A (110)-oriented surface of zinc-blende HgSe (20.0 Å thin film) was studied in DFT-PBE, where its electron affinity χ equals 5.26 eV.
C-site P in Si3C in P3m1, #156 (25% P doping) was studied in GFN1-xTB (tight binding), where its N(E) within ~0.4 eV of EF equals 0.176 states/eV per atom.